Computed values

Formula & Space group & Case & Method & Remark & Activation energy of diffusion at a fixed vacancy concentration [eV] \\
\hline
Pd2Si & P-62m, #189 & Ni diffusing by the vacancy mechanism, on Pd's site, paired with a vacancy of Pd & r2SCAN & this method missed its lab check & 1.09 \\